Calculated properties

Calculations on LaBi3O4I4 (Amm2) with r2SCAN+rVV10 yield a nearest-neighbour Bi–O distance of 2.27 angstrom, a nearest-neighbour La–O distance of 2.39 angstrom, a nearest-neighbour La–I distance of 3.37 angstrom and a nearest-neighbour Bi–I distance of 3.38 angstrom. With r2SCAN+rVV10, we obtain for trigonal Br3 Er2 H2 I1 (P3m1) a nearest-neighbour Er–H distance of 2.20 angstrom, a nearest-neighbour Er–Br distance of 2.89 angstrom, a nearest-neighbour H–Br distance of 2.89 angstrom and a nearest-neighbour H–I distance of 3.04 angstrom. Calculations on monoclinic barium protactinium zinc phosphide BaPaZnP<sub>3</sub> (P2<sub>1</sub>/m) with r2SCAN+rVV10 yield a nearest-neighbour Zn–P distance of 2.38 angstrom, a nearest-neighbour Pa–P distance of 2.75 angstrom and a nearest-neighbour Ba–P distance of 3.30 angstrom. Calculations on monoclinic La<sub>2</sub>GaSn<sub>2</sub> intermetallic (C2/m) with DFT-r2SCAN yield a nearest-neighbour Ga–Sn distance of 2.72 angstrom and a nearest-neighbour La–Ga distance of 3.09 angstrom. Calculations on monoclinic potassium thallium tungsten chloride KTl<sub>2</sub>WCl<sub>8</sub> (P2/m) with r2SCAN+U+rVV10 yield a nearest-neighbour W–Cl distance of 2.29 angstrom, a nearest-neighbour Tl–Cl distance of 2.87 angstrom and a nearest-neighbour K–Cl distance of 3.13 angstrom. Calculations on trigonal PtCu<sub>4</sub>Ga intermetallic (P-3m1) with DFT-r2SCAN yield a first-neighbor distance r(Cu–Cu) of 2.46 angstrom and a nearest-neighbour Pt–Ga distance of 2.53 angstrom. Calculations on monoclinic C<sub>6</sub>H<sub>16</sub>F<sub>4</sub>N<sub>2</sub>Si (P2<sub>1</sub>) with r2SCAN+rVV10 yield a nearest-neighbour H–C distance of 1.08 angstrom, a nearest-neighbour N–C distance of 1.48 angstrom and a nearest-neighbour Si–F distance of 1.65 angstrom. Calculations on tetragonal LaRhSn<sub>5</sub> intermetallic (P4/mmm) with DFT-r2SCAN yield a nearest-neighbour Rh–Sn distance of 2.79 angstrom and a nearest-neighbour La–Sn distance of 3.33 angstrom. With DFT-r2SCAN, we obtain for YClF2 (Cmcm) a nearest-neighbour Y–F distance of 2.32 angstrom and a nearest-neighbour Y–Cl distance of 2.81 angstrom. Calculations on orthorhombic calcium cobalt germanide CaCo<sub>5</sub>Ge<sub>3</sub> (Cmcm) with DFT-r2SCAN yield a nearest-neighbour Co–Ge distance of 2.27 angstrom, a first-neighbor distance r(Co–Co) of 2.36 angstrom and a nearest-neighbour Ca–Ge distance of 3.03 angstrom. With r2SCAN+rVV10, we obtain for monoclinic C<sub>12</sub>H<sub>9</sub>N<sub>2</sub>O<sub>5</sub>PV (P2<sub>1</sub>/m) a nearest-neighbour H–O distance of 0.99 angstrom, a nearest-neighbour H–C distance of 1.08 angstrom, a nearest-neighbour N–C distance of 1.32 angstrom, a first-neighbor distance r(C–C) of 1.36 angstrom, a nearest-neighbour P–O distance of 1.52 angstrom and a nearest-neighbour V–O distance of 1.62 angstrom. With DFT-r2SCAN, we obtain for BaYTl2 (P4/mmm) a nearest-neighbour Y–Tl distance of 3.28 angstrom and a nearest-neighbour Ba–Tl distance of 3.68 angstrom. Calculations on BaGaUO5 (C2/c) with r2SCAN+U yield a nearest-neighbour Ga–O distance of 1.86 angstrom, a nearest-neighbour U–O distance of 2.11 angstrom and a nearest-neighbour Ba–O distance of 2.60 angstrom. With DFT-r2SCAN, we obtain for orthorhombic Er<sub>2</sub>Co<sub>3</sub>Ga<sub>9</sub> intermetallic (Cmcm) a nearest-neighbour Co–Ga distance of 2.46 angstrom and a nearest-neighbour Er–Ga distance of 2.93 angstrom. Calculations on hexagonal cesium potassium phosphide Cs<sub>2</sub>KP (P6<sub>3</sub>/mmc) with r2SCAN+rVV10 yield a nearest-neighbour K–P distance of 3.32 angstrom and a first-neighbor distance r(Cs–Cs) of 3.74 angstrom. Calculations on Pd9Pt2Zn (P4/mmm) with DFT-r2SCAN yield a first-neighbor distance r(Pd–Pd) of 2.73 angstrom, a nearest-neighbour Pd–Zn distance of 2.73 angstrom and a nearest-neighbour Pd–Pt distance of 2.75 angstrom. With DFT-r2SCAN, we obtain for tetragonal Ti<sub>3</sub>MoRh<sub>2</sub> intermetallic (P4/mmm) a nearest-neighbour Ti–Rh distance of 2.66 angstrom and a nearest-neighbour Ti–Mo distance of 2.67 angstrom. Calculations on Hf6GaSn (Pm-3) with DFT-r2SCAN yield a first-neighbor distance r(Hf–Hf) of 2.72 angstrom, a nearest-neighbour Hf–Ga distance of 3.07 angstrom and a nearest-neighbour Hf–Sn distance of 3.08 angstrom. With DFT-r2SCAN, we obtain for Y2Co2NiB6 (Cmmm) a first-neighbor distance r(B–B) of 1.73 angstrom, a nearest-neighbour Co–B distance of 2.14 angstrom, a nearest-neighbour Ni–B distance of 2.19 angstrom and a nearest-neighbour Y–B distance of 2.72 angstrom. Calculations on rhombohedral AlBr<sub>3</sub>·6H<sub>2</sub>O (R-3c) with r2SCAN+rVV10 yield a nearest-neighbour O–H distance of 0.99 angstrom, a nearest-neighbour Al–O distance of 1.88 angstrom and a nearest-neighbour H–Br distance of 2.16 angstrom. Calculations on monoclinic Mg<sub>2</sub>Rh<sub>3</sub>Al<sub>9</sub> intermetallic (C2/c) with DFT-r2SCAN yield a nearest-neighbour Rh–Al distance of 2.50 angstrom and a nearest-neighbour Mg–Al distance of 2.96 angstrom. With DFT-r2SCAN, we obtain for orthorhombic MgPtZn<sub>2</sub> intermetallic (Pmmn) a nearest-neighbour Pt–Zn distance of 2.67 angstrom and a nearest-neighbour Mg–Zn distance of 2.69 angstrom. Calculations on tetragonal La<sub>4</sub>CuGa<sub>3</sub> intermetallic (P4/mmm) with DFT-r2SCAN yield a nearest-neighbour La–Cu distance of 3.18 angstrom and a nearest-neighbour La–Ga distance of 3.22 angstrom. Calculations on Rh4CuZn5 (P4/mmm) with DFT-r2SCAN yield a nearest-neighbour Cu–Zn distance of 2.55 angstrom and a nearest-neighbour Rh–Zn distance of 2.55 angstrom.